pathway for SiH₂ insertion into the H₃Si-SiHCl₂ bond by CCSD(T) at the basis limit => E(TS) − E(separated reactants) for insertion 5.26 kJ/mol, ΔEr -231.16 kJ/mol
pathway for BF insertion into the H₃Si-GeH₃ bond by CCSD(T) at the basis limit => E(TS) − E(separated reactants) for insertion 108.35 kJ/mol, ΔEr -133.38 kJ/mol, singlet–triplet splitting of the attacking species 352.78 kJ/mol